First-principles data

When an O atom (bonded to 2 In and 1 Ga at 1.78 to 2.08 Å) in non-crystalline In-Ga oxide of metal composition In:Ga = 3:1 (defect-free, quenched sample 4) is calculated with HSE06 on r2SCAN geometries (remark: such values missed their lab check; a learned potential made the glass), the ¹⁷O NMR quadrupolar coupling parameter C_Q is 6.00 MHz.